Within r²SCAN, Zr4Co7Ge6 [Im-3m] is found to have a permittivity at 633 nm (ε1) of 9.0 and a permittivity at 633 nm (ε2) of 27.